Simulation summary

compound; symmetry; theory; remark; magnetic moment [μB per atom]
Mn7Nb2Hf4; No. 166; r²SCAN; -; 0.21
ZrSe4; P4/nbm; r2SCAN+rVV10; -; 0.00
NbLaO3; No. 127; r²SCAN; -; 0.00
PdCa2Te; No. 63; r²SCAN; -; 0.00
InRbGeCl6; No. 7; r²SCAN; -; 0.00
Pd6Ni2Te; No. 71; r²SCAN; -; 0.28
RuGdLa3I5; No. 1; r²SCAN; the magnetic order is undecided; 0.40
LiSbF6; No. 148; r²SCAN; -; 0.00
VMo2N3; Pmn21; r²SCAN; -; 0.00
CrV2B6; No. 191; r²SCAN; the magnetic order is undecided; 0.27
FeInHf2O6; P6/mmm; r2SCAN+U; the magnetic order is undecided; 0.50
IrLi3O3; No. 136; r²SCAN; -; 0.00
K3TlSc2S6; P-3m1; HSE06; -; 0.00
BeSc2SiN4; P21; r²SCAN; -; 0.00
Ir2AsO5; No. 12; r2SCAN+rVV10; the magnetic order is undecided; 0.12
CuTi4O2; No. 63; r²SCAN; -; 0.00